Computed values

tetragonal Fe₅Co₂Pt₂Ni(110) slab (P4mm), t_film = 7.6 Å by DFT-r2SCAN → magnetization M 2.07 μ_B/atom
tetragonal ScCoFeSi₂ (I4̄m2), Os substitutional on Fe (Os_Fe), 1 out of 5 by MACE-MPA-0 (machine-learned potential) → substitutional energy 0.07 eV